{"compound": "Ca3Fe12LiO48Ti16", "space_group": "No. 8", "method": "r2SCAN+U", "calculated energy gap [eV]": 1.30}
{"compound": "C2InN4Y", "space_group": "No. 60", "method": "DFT-r2SCAN", "bulk elastic modulus [GPa]": 53}
{"compound": "Ti2FeCo", "space_group": "Fm-3m", "method": "DFT-r2SCAN", "magnetic moment per atom [μ_B/atom]": 0.24}
{"compound": "CoNi7", "space_group": "No. 225", "method": "DFT-r2SCAN", "atomic volume [Å^3/atom]": 10.6}
{"compound": "Bi2SbTe3", "space_group": "No. 164", "method": "r2SCAN+D4", "mass density [g/cm^3]": 7.40, "E_compound − E_competing phases [meV per atom]": 8, "N(E_F) [per eV per atom]": 0.02}
{"compound": "AcAs2Cu", "space_group": "No. 44", "system": "(141) face", "method": "r2SCAN+rVV10", "surface energy [J/m^2]": 1.00}
{"compound": "Ba4O10RuSn2", "space_group": "No. 139", "method": "DFT-r2SCAN", "remark": "the magnetic order is undecided", "maximum on-site magnetic moment [Bohr magnetons]": 1.18, "magnetization [T]": 0.10, "modulus of the electron spin polarization P(E_F) [%]": 87, "min(E_non-FM) − E_FM [meV per magnetic atom]": 0.0}
{"compound": "AuLuS2", "space_group": "No. 166", "method": "DFT-HSE06", "atomic volume [Å^3/atom]": 25.6}